Calculated properties

## film of TiN(001) on A-type sesquioxide-structured La2O3(0001)
r2SCAN+rVV10 results
remark: this method failed a lab check: a work of adhesion's change between two substrates
work of separation: 0.910 J/m²
work of adhesion (at most twice the metal's surface energy): 0.905 J/m²
contact angle: 119 degrees